Calculated properties

When Bi31MoAs16S31Cl in Pm is calculated with r2SCAN+rVV10, the formation energy is -0.30 eV/atom.

When Mo3TaHfY23O48 in P1 is calculated with r2SCAN, the formation energy is -3.61 eV/atom.